Simulation summary

crystal, space group, functional, density of states within about 0.2 eV of the Fermi energy [states/eV per atom]
ordered CaAuGa1.5Al0.5, "Cm, no. 8", PBEsol, 0.309